| Compound | Case | Theory | Remark | Result |
|---|---|---|---|---|
| clean Mo(110) | B atom (in BCl; bonded to Cl, and to 4 Mo of the surface) of reacted BCl3 (split into BCl (on Mo) and 2 × Cl (on Mo)), θ = 0.89 nm⁻² | PBEsol ΔSCF on r2SCAN+rVV10 geometries | its lab check passed, but had no case like this; other products may be lower | B 1s binding energy (referenced to the Fermi level, calibrated to one measured line) 188.85 eV |
| α-cristobalite SiO2(101) with 2.4 OSiMe3 and 2.4 OH per nm² | B atom (bonded to 3 F, and to O of the surface) of intact adsorbed BF3, coverage 0.61 per nm² | r2SCAN ΔSCF on r2SCAN+rVV10 geometries | its lab check passed, but had no case like this; one of several forms of this termination | B 1s BE (vs. E_vac of the adsorbate-free surface, one-point calibration to experiment) 200.01 eV |
| a-Al2O3 with OH coverage of 7.2 nm⁻² | B atom (bonded to 3 H, and to O of the surface) of intact adsorbed BH3, θ = 0.90 nm⁻² | r2SCAN ΔSCF on r2SCAN+rVV10 geometries | its lab check passed, but had no case like this; one small patch, and a learned potential made the glass; the surface is metastable, as it has a lower form; a bond of the surface opens | B 1s BE (vs. E_vac of the adsorbate-free surface, one-point calibration to experiment) 193.89 eV |